r²SCAN gives triclinic RuP3 [P-1, no. 2] (at a temperature of 600 K) a 3rd-order/2nd-order force ratio in percent for thermal displacements with classical statistics of 16, a four-phonon scattering as a percentage of all scattering of heat-carrying phonons of 3 and a percentage contribution of tunneling to thermal conductivity of 1.
r²SCAN predicts that Sr3SiO5 [P4/ncc] (at 300 K) has a 3rd-order/2nd-order force ratio in percent for thermal displacements with classical statistics of 15, a four-phonon scattering as a percentage of all scattering of heat-carrying phonons of 17 and a percentage contribution of tunneling to thermal conductivity of 28.
r²SCAN predicts that orthorhombic SnGe3O8 [Immm, no. 71] (at a temperature of 300 K) has a 3rd-order/2nd-order force ratio in percent for thermal displacements with classical statistics of 11, a four-phonon scattering as a percentage of all scattering of heat-carrying phonons of 4 and a percentage contribution of tunneling to thermal conductivity of 2.
r²SCAN predicts that tetragonal Zr2Ni2AlSb [I-42d, no. 122] (at a temperature of 300 K) has a 3rd-order/2nd-order force ratio in percent for thermal displacements with classical statistics of 12, a four-phonon scattering as a percentage of all scattering of heat-carrying phonons of 3 and a percentage contribution of tunneling to thermal conductivity of 2.
r²SCAN+U gives CoIn2O4 [Fd-3m] (at 300 K) a 3rd-order/2nd-order force ratio in percent for thermal displacements with classical statistics of 17, a four-phonon scattering as a percentage of all scattering of heat-carrying phonons of 5 and a percentage contribution of tunneling to thermal conductivity of 2.
r²SCAN gives tetragonal MgHgS2 [I-42d, no. 122] (at a temperature of 300 K) a 3rd-order/2nd-order force ratio in percent for thermal displacements with classical statistics of 25, a four-phonon scattering as a percentage of all scattering of heat-carrying phonons of 33 and a percentage contribution of tunneling to thermal conductivity of 13.
r²SCAN+rVV10 predicts that trigonal Nb3SeBr7 [P3m1, no. 156] (at a temperature of 300 K) has a 3rd-order/2nd-order force ratio in percent for thermal displacements with classical statistics of 15, a four-phonon scattering as a percentage of all scattering of heat-carrying phonons of 4 and a percentage contribution of tunneling to thermal conductivity of 2.
r²SCAN predicts that CuMg30AlO32 [P4/mmm] (at 300 K) has a 3rd-order/2nd-order force ratio in percent for thermal displacements with classical statistics of 12 and a four-phonon scattering as a percentage of all scattering of heat-carrying phonons of 5.